InGaZnO4 (amorphous, low density, 5.24 g/cm³), O atom (neighbours Zn at 1.93 Å (which has 4 O), Zn at 2.09 Å (4 O), In at 2.14 Å (5 O), In at 2.17 Å (5 O); 2.39 Å from the defect) at interstitial H (charge 0; as H on metal; nearest metals Zn at 1.7 Å, Zn at 2.3 Å, Zn at 2.9 Å, Ga at 3.1 Å and In at 3.4 Å) by HSE06 on r²SCAN geometries (remark: a learned potential made the glass; this form is never the stable one in HSE06) -> N_s↑ − N_s↓ in the atom's PAW sphere 0.005 electrons, on-site p spin magnetisation within the PAW radius 0.084 electrons
silanol-terminated SiO2 (α-cristobalite, (101) face) with 4.9 single ≡Si–OH sites per nm², C atom (in C2H6ClSi; bonded to 3 H and Si; one of 2 alike) of the adsorbed product of the step O-H* + SiMe3Cl → O-SiMe2Cl* + CH4, adsorbate coverage of 0.61 per nm² by PBEsol ΔSCF on r²SCAN+rVV10 geometries (remark: not checked against measurements; the product may have lower forms) -> C 1s XPS chemical shift vs. C bonded to 3 H and one Si in gas-phase TMCS -0.15 eV
SiOH/Ru(0001) by r²SCAN+rVV10//rev-vdW-DF2 (remark: the same calculation in rev-vdW-DF2 missed its lab check) -> reaction energy to form it from the gases H2O, SiH4 and H2 -2.73 eV
monoclinic HfO2 (P2_1/c), Se atom occupying an O lattice site (Se_O), 4e site, 3 Hf + 1 O neighbors, mean distance 2.19 Å by DD-RSH-CAM (remark: an unsure finite-size correction) -> (6+/4+) CTL above the VBM 1.50 eV, (6+/4+) CTL below the CBM 5.28 eV
SiH4 on the clean WC(0001) surface, W-terminated, adsorbed as the whole molecule, 1.14 per square nanometre by RPBE (remark: at best metastable, as a reacted form is lower in r2SCAN+rVV10) -> shortest Si_ads–W_surf bond distance 2.57 Å
the gas-phase dissociative electron attachment e⁻ + SiH3(NMe2) → SiH3 + NMe2⁻ by ωB97M-V//ωB97X-D3(BJ) (remark: not checked against measurements) -> thermodynamic threshold energy at 0 K 3.37 eV
wurtzite Al0.75Sc0.25N with Mg on 18.8% of the cation sites and compensating vacancies on 6.25% of the N sites, stress-free, one quasi-random Al27Sc12Mg9N45 cell, single domain by hybrid DFT (HSE06) (remark: not checked against measurements) -> stiffness coefficient C11 254 GPa, stiffness coefficient C12 128 GPa, stiffness coefficient C13 109 GPa, stiffness coefficient C33 96 GPa, stiffness coefficient C44 95 GPa
unpassivated Mo(110) surface, reaction WCl5 → WCl4* + Cl* (dissociative adsorption), surface cell area 1.12 nm² by r²SCAN+rVV10 (remark: this method missed its lab check on barriers; no saddle was found) -> activation barrier from the start of the path 0.00 eV
SiCl(CH3)2/Cu(111) by optB88-vdW//rev-vdW-DF2 (remark: the same calculation in rev-vdW-DF2 missed its lab check) -> ΔE_f [CH4(g)/SiH4(g)/HCl(g)/H2(g) reference] -1.13 eV
monoclinic ZrO2(-111), hydroxylated (4.5 bridging OH per nm²), reaction O-H* + Zr(NMe2)4 → O-Zr(NMe2)3* + HNMe2 (Zr(NMe2)4 = tetrakis(dimethylamido)zirconium), lateral cell area 1.33 nm², under 10 Pa of gas by transition-state theory on ωB97M-V//r²SCAN+rVV10 (remark: r2SCAN+rVV10 missed its lab check on sticking probabilities; a lower path may exist; includes a rearrangement of the surface) -> log10 of the net turnover frequency in s⁻¹ at 150 °C, neglecting competing reactions 4.2, log10 of the net turnover frequency in s⁻¹ at 250 °C, neglecting competing reactions 4.1, log10 of the net turnover frequency in s⁻¹ at 350 °C, neglecting competing reactions 4.1, log10 of the net turnover frequency in s⁻¹ at 450 °C, neglecting competing reactions 4.1
Hf0.5Zr0.5O2 (polar orthorhombic Pca2₁) doped with Fe on 6.25% of the cation sublattice and charge-balanced by vacancies on 1.56% of O sites, fully relaxed, single Hf15Zr15Fe2O63 SQS by DFT (LDA) (remark: not checked against measurements) -> mean high-frequency relative permittivity 5.53
Al(CH3)3 adsorbed on Al-terminated θ-CuAl2(001) precovered with 2.2 hfac per nm², 1.83 nm² cell, hfac: hexafluoroacetylacetonate by RPBE//rev-vdW-DF2 (remark: the same calculation in rev-vdW-DF2 missed its lab check on clean surfaces; the layer rearranges into a lower form than its reference; the search may have missed a lower arrangement of the layer; the clean surface's cell may differ in width; it binds differently on the clean surface) -> shift in adsorption energy vs. the clean surface (positive if weaker) 0.43 eV
AlMe3 adsorbed on bare Si(100), with buckled dimers (p(2×2)), coverage 0.85 per nm², reacted: split into AlC2H6 (on Si) and CH3 (on Si), 1 Al-C bond opened by rev-vdW-DF2//r²SCAN+rVV10 (remark: the same calculation in r2SCAN+rVV10 missed its lab check; counts from the monomer, though the vapour can be largely dimers) -> reactive adsorption energy relative to the gas-phase molecule (negative = exothermic) -2.58 eV
an isolated pair of neutral Kr and Sb atoms, lowest electronic state found, relative to the separate atoms by scalar-relativistic ωB97M-V (remark: not checked against measurements) -> V(r = 2.2 Å) 3.419 eV, V(r = 2.4 Å) 2.106 eV, V(r = 2.6 Å) 1.526 eV, V(r = 2.8 Å) 0.900 eV, V(r = 3 Å) 0.485 eV, V(r = 3.25 Å) 0.209 eV
β-Si3N4(0001) with 6.0 surface NH2 and 6.0 surface NH species per square nanometre, reaction N-H* + Si2H6 → N-SiH3* + SiH4 (first ligand exchange), surface cell area 1.50 nm² by transition-state theory on r²SCAN+rVV10 (remark: this method missed its lab check on barriers) -> log10(rate/s⁻¹) per free site from the gas at 1 Torr, 100 °C -11.6, log10(rate/s⁻¹) per free site from the gas at 1 Torr, 200 °C -8.8, log10(rate/s⁻¹) per free site from the gas at 1 Torr, 300 °C -6.9, log10(rate/s⁻¹) per free site from the gas at 1 Torr, 400 °C -5.6, log10 of the rate coefficient in s⁻¹ for crossing the barrier out of the adsorbed state at 100 °C -4.5, log10 of the rate coefficient in s⁻¹ for crossing the barrier out of the adsorbed state at 200 °C -0.9
CH3 adlayer on Si-terminated NbSi2(10-12), 1.53 nm² surface supercell by r²SCAN+rVV10//rev-vdW-DF2 (remark: not checked against measurements; the surface itself rearranges) -> integral adsorption energy per adsorbate at 6.5 nm⁻² (negative if bound) -2.34 eV, integral adsorption energy per adsorbate at 7.8 nm⁻² (negative if bound) -2.18 eV, integral adsorption energy per adsorbate at 9.1 nm⁻² (negative if bound) -2.03 eV
indium gallium oxide (amorphous, 1 In per 5 Ga), In atom (with a share of the trapped electrons; neighbours O at 2.18, 2.18, 2.45 and 2.53 Å; nearest metal Ga at 2.67 Å; 3.57 Å from the defect) at interstitial H (charge -1; as a hydroxyl; nearest metals Ga at 2.5 Å, Ga at 2.5 Å, Ga at 2.7 Å, Ga at 3.0 Å and Ga at 3.1 Å) by HSE06 on r²SCAN geometries (remark: such values missed their lab check, which had only other elements; a learned potential made the glass; metals trap two of the electrons, and in HSE06 such forms are almost never as stable as charge +1; includes a lasting rearrangement of the glass; the sign means little, as η is near 1) -> ¹¹⁵In quadrupolar coupling constant C_Q -324 MHz, quadrupolar asymmetry parameter η_Q 0.91
CF4/W(110) by rev-vdW-DF2 -> adsorption-induced change in zero-point energy 0.02 eV, total net Bader charge summed over the adsorbate atoms -0.05 e, work function shift on adsorption at 1 adsorbate per 1.14 nm² -0.07 eV, highest harmonic wavenumber of the adsorbate 1188 cm⁻¹
Ti/Ir(111) (single adatom) by transition-state theory on r²SCAN+rVV10 (remark: this method missed its lab check on barriers) -> site-to-site jump frequency per path along the easiest direction at 25 °C 190000 s⁻¹, site-to-site jump frequency per path along the easiest direction at 100 °C 5.6e+06 s⁻¹, site-to-site jump frequency per path along the easiest direction at 250 °C 2.6e+08 s⁻¹, site-to-site jump frequency per path along the easiest direction at 400 °C 2.2e+09 s⁻¹
gaseous MoCl5(OH), name: pentachloro(hydroxo)molybdenum by ωB97X-D3(BJ) -> maximum Cl–Mo–O valence angle 162 °
cubic Ge (Fd-3m), S on Ge's site at the extrinsic stacking fault on (111), q = 0 by r²SCAN (VASP) -> relaxation volume far from the fault 6.3 Å³